* NdCuW₂O₈ (P1̄, no. 2): DFT (r2SCAN) (remark: 4f moments left out) magnetic moment 0.00 μB per atom
* Bi₂SnTe₄ (R3̄m, no. 166): DFT (r2SCAN) magnetic moment 0.00 μB per atom
* CrVF₄ (C2/m, no. 12): r2SCAN+rVV10 magnetic moment 0.00 μB per atom
* BeSO₄ (Cc, no. 9): DFT (PBE) magnetic moment 0.00 μB per atom
* Ca₂PtZn (Pmn2₁, no. 31): DFT (r2SCAN) magnetic moment 0.00 μB per atom
* KBa₂SnS₄Cl (I4/mcm, no. 140): DFT (PBE) magnetic moment 0.00 μB per atom
* K4MgCr2F11 (C2/c): r2SCAN+U magnetic moment 0.00 μB per atom
* Cs₅Cr₂Nb₃S₁₀ (P6̄m2, no. 187): r2SCAN+rVV10 (remark: the magnetic order is undecided) magnetic moment 0.30 μB per atom
* MgNiTi2O6 (R3): r2SCAN+U magnetic moment 0.00 μB per atom
* HgGaI₄ (P1̄, no. 2): optB86b-vdW magnetic moment 0.00 μB per atom
* Nd₂Th₃O₉ (I4̄m2, no. 119): DFT (r2SCAN) (remark: 4f moments left out) magnetic moment 0.00 μB per atom
* MnVBr₆ (C2, no. 5): r2SCAN+U+rVV10 (remark: the magnetic order is undecided) magnetic moment 0.75 μB per atom